Simulation summary

| formula | symmetry | functional | formation enthalpy [eV atom⁻¹] |
|---|---|---|---|
| CoAu2Mo2Te5 | P-1, No. 2 | r2SCAN+rVV10 | -0.16 |
| Gd2Mg2O5 | P-3m1, No. 164 | r²SCAN | -3.30 |